First-principles data

## PtPd (P-6m2), (11-20) surface, 6.8 Å film
HLE17 results
work function Φ: 5.72 eV

## rhombohedral C5 Nb1 Ta2 Ti2 (R-3m, No. 166), substitutional Hf impurity at the Ti site (HfTi), site fraction 1/8
HSEsol results
electronic DOS in a window of about ±0.4 eV centered on the Fermi energy: 0.234 states/eV per atom

## alpha-iron disilicide
DFT (r2SCAN) results
electronic DOS in a window of about ±0.4 eV centered on the Fermi energy: 0.380 states/eV per atom

## rhombohedral Al1 Ba2 Mg3 (R-3m, No. 166), substitutional Sn impurity at the Al site (SnAl), site fraction 1/4
hybrid DFT (HSE06) results
remark: doubtful: it includes the strain energy of another functional's geometry
substitutional energy: -1.20 eV

## orthorhombic Ni1 O4 Te1(110) surface (Imma, No. 74), 6.4 Å thin film
HISS results
remark: not the ground state
computed VBM–CBM gap: 1.98 eV

## tetragonal Fe1 Pd1 Si2 Y1(100) surface (I-4m2, No. 119), 9.9 Å thin film
HISS results
net magnetic moment μ: 0.58 μB/atom

## trigonal Bi4 In1 Se7 (P-3m1, No. 164), neutral vacant Bi site (VBi) (site 1 of 2), 36 atoms per supercell, pure elements as reference
SevenNet-0 (machine-learned potential) results
remark: doubtful: it includes the strain energy of another functional's geometry
formation energy E_f: 1.25 eV

## triclinic Re2 S1 Se1 Te2 (P-1, No. 2)
MACE-MPA-0+D3(BJ) (machine-learned potential) results
lowest q = 0 optical phonon frequency ν_opt (minus sign if imaginary): 84.46 cm⁻¹